amorphous oxide with a metal composition of In:Ga:Zn = 10:1:1, Zn atom (bonded to 4 O; to 5 O without the defect; 2.91 Å from the defect) at an O vacancy holding two H (charge 0; as two H on metals; the missing O was bonded to 2 In and 1 Ga; nearest metals In at 1.8 Å, In at 2.1 Å, Ga at 2.9 Å, In at 3.2 Å and In at 3.5 Å)
functional: r2SCAN meta-GGA
remark: not checked against measurements; a learned potential made the glass; with the core hole its sign may differ
Zn 1s BE shift (initial state only) vs. mean Zn BE of the defect-free film: 0.51 eV
ΔEB(Zn 1s, initial state) with respect to the same site in the defect-free cell: 0.39 eV

gaseous GaMe(SiMe3), name: methyl(trimethylsilyl)gallium
functional: G0W0@ωB97X-D3(BJ)//ωB97X-D3(BJ)
remark: not checked against measurements
BE of occupied level 7 (levels counted from the highest, degeneracies grouped): 13.7 eV
BE of occupied level 8 (levels counted from the highest, degeneracies grouped): 13.8 eV
BE of occupied level 9 (levels counted from the highest, degeneracies grouped): 14.4 eV
BE of occupied level 10 (levels counted from the highest, degeneracies grouped): 14.6 eV
BE of occupied level 11 (levels counted from the highest, degeneracies grouped): 15.7 eV
BE of occupied level 12 (levels counted from the highest, degeneracies grouped): 21.6 eV

hydroxylated α-Al2O3(1-102), with 4.1 terminal OH and 4.1 bridging OH per nm², ordered monolayer of the aminosilane C10H17NSi (O-H* + R-SiMe2(NMe2) → O-SiMe2R* + HNMe2, R = phenyl)
functional: optB88-vdW on rev-vdW-DF2 geometries
remark: not checked against measurements; a small difference, which magnifies errors
reaction energy ΔEr per molecule inserted into the monolayer (from 2.05 to 2.74 molecules/nm², negative if downhill): -0.6 eV

I elimination from adsorbed SiH2I to adsorbed SiH2 on Si-terminated ZrSi2(021) (lattice axes c < a < b)
functional: harmonic transition-state theory on optB88-vdW//rev-vdW-DF2
remark: the same calculation in rev-vdW-DF2 missed its lab check on barriers; a pose with a barely broken bond is lower
lg(k_fwd/s⁻¹) at 200 °C: 10.9
lg(k_fwd/s⁻¹) at 300 °C: 11.3
lg(k_fwd/s⁻¹) at 400 °C: 11.6

reaction Co(acac)3* → Co(CH3C(O)CHC(CH2)O)(acac)2* + H* on Co/Si-terminated CoSi(100) precovered with 5.1 Cl per nm², 1.56 nm² cell, acac: acetylacetonate
functional: r2SCAN+rVV10//rev-vdW-DF2
remark: the same calculation in rev-vdW-DF2 missed its lab check on clean surfaces' barriers; the energy of spin polarization is rev-vdW-DF2's; the slab's lower magnetic state isn't used; it binds differently on the clean surface
change in transition-state energy from the clean surface, with both energies relative to the gas: 2.61 eV

monoclinic-phase ZrO2 (-111), bare prior to replacing O with 2 F (0.8 per square nanometre), recoil ejection of ZrF from the surface, one trajectory at a recoil energy of 21.11 eV, collective outward-normal kick to ZrF including bridging ligands, 5 Zr-O, 1 Zr-F and 1 F-Zr surface bonds, Zr 1.15 Å below the highest atom, 1.33 nm² cell, 0 K, departing species defined as the kicked atoms and any ligands hanging on them, excluding any that split off
functional: r2SCAN molecular dynamics
remark: may be off, as the trajectory didn't conserve energy well
sum of the atomic-sphere magnetic moments of the departing fragment at 105.12 fs: 0.00 μB
sum of the atomic-sphere magnetic moments of the departing fragment at 148.75 fs: 0.00 μB
sum of the atomic-sphere magnetic moments of the departing fragment at 211.45 fs: 0.00 μB
sum of the atomic-sphere magnetic moments of the departing fragment at 289.43 fs: 0.00 μB

clean Ge(111)-2×2 with adatoms, neutral S atom on Ge's site, 1.66 nm² cell
functional: r2SCAN+rVV10
remark: this method missed its lab check; includes a rearrangement of the surface
energy of segregation from the sixth to the first (top) atomic layer at a site carrying an adatom, negative when favourable: -1.75 eV
segregation energy from the 6th to the 2nd atomic layer, negative if favorable: -1.69 eV

non-crystalline InGaZnO4, O atom (bonded to 1 In, 1 Ga and 1 Zn; 2.84 Å from the defect) at an O vacancy with one H 4.2 Å away (charge -1; as H on metal; the missing O was bonded to 2 In, 1 Ga and 1 Zn; the metals nearest to the vacant site are In at 1.6 Å, In at 2.0 Å, Zn at 2.2 Å, Ga at 3.3 Å and Ga at 3.4 Å)
functional: r2SCAN meta-GGA
remark: such values missed their lab check; a learned potential made the glass; metals trap two of the electrons, and in HSE06 such forms are almost never as stable as charge +1
nuclear quadrupole coupling constant C_Q of ¹⁷O: 4.06 MHz
η (EFG): 0.28

freestanding 2H-phase WS2 monolayer with one S atom replaced by P under 2% in-plane biaxial tension
functional: HSE06 hybrid DFT
remark: depends on the cell's size; such values missed their lab check
(+/0) level relative to the valence band maximum: -0.28 eV
donor ionization energy (+/0): 2.16 eV
CTL (+1/0) w.r.t. vacuum: -6.31 eV

TaI5 on Si-terminated TaSi2(10-12) with 11.8 preadsorbed Si atoms per nm², 1.53 nm² surface supercell
functional: RPBE//rev-vdW-DF2
remark: the same calculation in rev-vdW-DF2 missed its lab check on clean surfaces; an adsorbed state may be short-lived
chemisorption or physisorption energy (negative if bound): 0.02 eV

amorphous Ga-Zn oxide (Ga:Zn = 2:1), O atom (bonded to 2 Ga and 1 Zn; 3.75 Å from the defect) at interstitial H (charge +1; as a hydroxyl; nearest metals Ga at 2.4 Å, Zn at 2.5 Å, Ga at 2.6 Å, Ga at 3.0 Å and Ga at 3.1 Å)
functional: LAK on r2SCAN geometries
remark: such values missed their lab check; a learned potential made the glass
nuclear quadrupole coupling constant C_Q of ¹⁷O: 4.94 MHz

baddeleyite-type hafnia, Cu_i–Sn_Hf center, charge 0, spin 1/2, about C1 symmetry, nucleus: Sn with 5 O at 2.03 to 2.21 Å and 1 Cu at 2.45 Å, part of the defect and with the most spin
functional: r2SCAN on HSE06 geometries
remark: this charge is never the stable one
N↑ − N↓ in the atom's Voronoi cell: 0.333 electrons